Simulation summary

At the r2SCAN+rVV10 with HSE06 band edges level, trigonal HfS2 (0001)/hexagonal BN (0001) shows a valence offset (film less substrate) of -0.126 eV and a conduction offset (film less substrate) of -3.80 eV.